| compound | case | functional | dipole moment [D] | energy of the highest occupied molecular orbital [eV] | computed HOMO–LUMO gap [eV] | ZPE correction to the electronic energy [kJ/mol] | standard molar entropy S°_m(298 K) [J/(mol K)] | harmonic wavenumber of the most intense infrared absorption [cm⁻¹] |
|---|---|---|---|---|---|---|---|---|
| gaseous Ag(dmap) | dmap: 1-dimethylamino-2-propoxo | PBE0-D3(BJ) | 5.02 | -5.59 | 3.54 | 448.6 | 420 | 2979 |